We ran DFT (PBEsol) on a neutral Fr vacancy (6-fold site) in tetragonal LuFr3F6 (I4/m) (30-atom cell) and found that its mean outward shift of the defect site's first shell of neighbours is -0.037 Å and its largest shift of a host atom is 0.249 Å.
When tetragonal Ga2Au2Y(100) surface (I4/mmm) (4.0 Å film) is calculated with rMS-RPBEl, the work function is 4.31 eV.
When N-site S in trigonal V4CP2N (P-3m1) (1 in 4) is calculated with optB88-vdW (remark: doubtful: it includes the strain energy of another functional's geometry), the substitution energy is 1.47 eV.
When tetragonal Al3Cu2Pt3 (P4mm) is calculated with PET-OMat-S (machine-learned potential), the volume is 14.6 Å³ per atom.
We ran hybrid DFT (HSE06) on a neutral B vacancy in trigonal Nb2ScB6 (P-31m) (54-atom cell) and found that its density of states within about 0.4 eV of the Fermi level is 0.164 states/eV per atom.
We ran DFT (r2SCAN) on O-site S in rhombohedral FeLa2LiO6 (R-3) (1 in 24) (remark: not the ground state) and found that its calculated widest gap near the Fermi level is 0.962 eV and its calculated gap between filled and empty levels is 0.962 eV.
When orthorhombic Pt3Co (Pmmm) is calculated with DFT (PBEsol), the lattice constant a is 2.707 Å, the lattice constant b is 3.804 Å and the lattice constant c is 5.475 Å.
When cubic ordered Hf0.25Zr0.75CoNiZn (P-43m) is calculated with DFT (r2SCAN), the volume is 13.6 Å³ per atom.
We ran DFT (r2SCAN) on trigonal Al4N2PAs(11-20) surface (P3m1) (5.3 Å film) and found that its surface energy is 0.67 J/m².
When the (10-10) surface of FeCoSi (P-62m) (5.1 Å film) is calculated with DFT (PBEsol), the surface energy is 2.79 J/m².
We ran HISS+SOC on the (110) surface of Ru2RhAl3 (P4/mmm) (6.3 Å film) and found that its density of states within about 0.2 eV of the Fermi level is 0.288 states/eV per atom.
We ran HISS on orthorhombic Pd2Mg(010) surface (Pnma) (8.2 Å film) and found that its calculated band gap is 0.00 eV.